Computed values

We ran CCSD(T)//ωB97X-D3(BJ) on WFCl2⁻ formation by electron attachment to gas-phase WF2Cl2 with loss of a neutral fluorine atom (remark: not checked against measurements; a ground state's spin is unsure) and found that its 0 K thermochemical threshold energy is 3.42 eV. We ran scalar-relativistic r2SCAN on an isolated pair of neutral He and Ne atoms (lowest electronic state found) and found that its HOMO level at 2 Å separation is -13.71 eV, its HOMO level at 2.2 Å separation is -13.85 eV and its HOMO level at 2.4 Å separation is -13.92 eV. When an O atom (neighbours Ga at 1.83 Å (which has 4 O), Ga at 1.87 Å (3 O), Zn at 2.04 Å (4 O); 3.02 Å from the defect) at an O vacancy (charge +1; the missing O was bonded to 3 Ga; nearest metals Ga at 1.9 Å, Ga at 2.3 Å, Zn at 2.8 Å, Ga at 3.0 Å and Zn at 3.4 Å) in a-Ga-Zn-O (cation ratio Ga:Zn = 1:1) is calculated with LAK on r2SCAN geometries (remark: not checked against measurements; a learned potential made the glass; this form is never the stable one in HSE06), the ¹⁷O isotropic hfcc is -83.0 MHz, the principal ¹⁷O hyperfine coupling constant of smallest magnitude is -73.0 MHz, the principal value of A(¹⁷O) with the second-largest magnitude is -74.0 MHz and the ¹⁷O hyperfine coupling A_zz (largest-magnitude principal value) is -103 MHz. When the reaction NiCp(NO)* → Ni(cyclo[CCHCHCHCH])(NO)* + H* on Si-terminated NiSi2(111) is calculated with rev-vdW-DF2 (remark: this method missed its lab check; the barrier may be too low, as DFT didn't follow the whole path), the activation energy from the adsorbed reactant is 1.26 eV and the E_a,app (from the gas-phase reactant) is -0.28 eV. We ran rev-vdW-DF2 on Hf(CH3)2 adsorbed on HfN(100) exposing both Hf and N atoms (remark: this method missed its lab check) and found that its formation energy (reference species: Hf(s), CH4(g), H2(g)) is 0.65 eV. We ran hybrid DFT (HSE06) on the Ti_Hf defect in ordered Hf0.5Zr0.5O2 (#7) (polar orthorhombic phase, Hf and Zr in alternate (001) planes, charge -1, spin 1/2, about C1 symmetry, nucleus: Ti with 7 O at 2.03 to 2.42 Å, part of the defect and with the most spin) (remark: transition-metal guests' couplings missed their lab check; the orbital term is left out, and may be large) and found that its dipolar hyperfine constant T for ⁴⁷Ti (A∥ = a_iso + 2T) is 18.1 MHz. When one HF molecule in fluorosilicate glass (SiOF) with 7% F (modelled as Si36F8O68) is calculated with rev-vdW-DF2 on r2SCAN+rVV10 geometries (remark: not checked against measurements; the glass is a bond-switching model), the dissolution energy at the most favourable site (referenced to the free gas, negative for binding, 5-cell median) is -0.37 eV. When the reaction Al(NMe2)2* + F* + HNMe2(g) → Al(NMe2)3* + HF(g) at the added Al atom (originally bonded to 5 F) on α-AlF3(01-12) with one added AlF3 unit (1.92 nm² cell) is calculated with r2SCAN+rVV10 (remark: not checked against measurements), the reaction energy of ligand uptake is 1.33 eV. When adsorbed C6H6 on Si-terminated tetragonal MoSi2(112) is calculated with rev-vdW-DF2 (remark: this method missed its lab check on binding energies), the harmonic-oscillator adsorption free energy at 10 Pa, 200 °C is 0.42 eV, the harmonic-oscillator adsorption free energy at 10 Pa, 300 °C is 0.68 eV and the harmonic-oscillator adsorption free energy at 10 Pa, 400 °C is 0.94 eV. When the fragmentation of an isolated W(CO)2(PH3) molecule into W(CO)2⁻ and PH3 upon electron attachment is calculated with CCSD(T)//ωB97X-D3(BJ) (remark: not checked against measurements; some of this molecule's thresholds have a large triples correction), the 0 K thermochemical threshold energy is 0.29 eV. When the reaction HfCl4 → HfCl3* + Cl* at a full inhibitor layer of acetic acid (bound by AcOH + OH* → C2H3O2* + H2O; 6.7 per nm²) on non-crystalline HfO2 with 6.7 surface OH groups per square nanometer (1.19 nm² supercell) is calculated with ωB97M-V//r2SCAN+rVV10 (remark: not checked against measurements; from a constrained structure, not a true saddle; one patch of a glass that a learned potential made; other bonds change too), the transition-state energy relative to the separated reactants is 2.28 eV, the E_a from the adsorbed state is 3.95 eV and the transition-state energy difference between the inhibited and uninhibited surfaces (inhibited − uninhibited, each at its best site) is 4.83 eV. When the ionizing collision of an electron with a free IrF3(OH) molecule producing IrF2(OH) + F⁺ + 2e is calculated with r2SCAN-D4//ωB97X-D3(BJ) (remark: not checked against measurements), the 0 K thermochemical threshold energy is 21.67 eV.